At the SevenNet-l3i5 (machine-learned potential) level, Lu2Re2C3 (space group C2/m) (remark: without LO-TO splitting) shows a highest optical phonon frequency at Γ of 974 cm⁻¹.
At the DFT (PBEsol) level, Ca₂MnSbO₆ (space group C2/m, #12) (+1.2% shear strain between [001] and [010]) (remark: not the ground state; doubtful: the gap is so narrow that the bands may be inverted) shows a hole effective mass (harmonic mean over directions) of 1.637 m_0.
At the r2SCAN+D3(BJ) level, Ta₅S₈ (tantalum sulfide) (space group C2/m, #12) (+1.6% biaxial strain in the (100) plane) shows a D(E) averaged from about 0.4 eV below to about 0.4 eV above E_F of 0.345 states/eV per atom, a strain energy E_s of 7.299 meV atom⁻¹ and a mean in-plane normal stress in the tension-positive convention of 4.064 GPa.
At the DFT (r2SCAN) level, Cs3Na3Sb2 (space group P3m1) shows a mean atomic volume of 44.0 Å3/atom.
According to hybrid DFT (HSE06), Pb₅SnSe₆ (lead tin selenide) (space group P-3m1, #164) (+2% biaxial strain in the (11-20) plane) has a mean atomic volume of 29.7 Å3/atom.
At the rSCAN level, Ta5Nb2 (space group I4/mmm) (-4.5% biaxial strain in the (001) plane) (remark: doubtful: the average over energy may be far from the value at the Fermi level itself, and can even change the other way) shows a D(E) averaged from about 0.2 eV below to about 0.2 eV above E_F of 1.277 states/eV per atom.
According to mBEEF, LaAgTiO₄ (lanthanum silver titanium oxide) (space group P4/nmm, #129) (at 3 GPa) has a calculated direct gap E_g,dir of 2.425 eV.
According to rSCAN, a sheet of Ge₃TeSeS₄ (on the lattice of Sn3TeSeS4) (remark: doubtful) has an electron band mass of 0.35 m_0.
According to PET-MAD-S 1.6+D3(BJ) (machine-learned potential), hcp argon (at 1 GPa) has a mean atomic volume of 31.3 Å3/atom.
According to MS2, CuInSn₂O₆ (copper indium tin oxide) (space group R3, #146) (remark: doubtful: it includes the strain energy of another functional's geometry) has an E_form of -1.55 eV/atom.
According to EAM (force field), the Fe-Co-Pd compound FeCoPd₆ (space group P4/mmm, #123) has a lowest zone-centre optic mode frequency (negative when imaginary) of 100.2 cm⁻¹.
According to DFT (r2SCAN), Al₇PAs₄Sb₂ (space group R3m, #160) has an E_form of -0.50 eV/atom.